Task: estimate the DFT (r2SCAN) result for Sn on In's site next to interstitial H in zinc-blende InP (space group F-43m).
Answer: metastable (+/2+) CTL above the VBM 0.72 eV and metastable (0/+) CTL above the VBM 0.25 eV